First-principles data

wurtzite AlP (space group P63mc), neutral Al vacancy, 48-atom cell, P-rich
functional: SevenNet-l3i5 (machine-learned potential)
formation energy E_f: 2.46 eV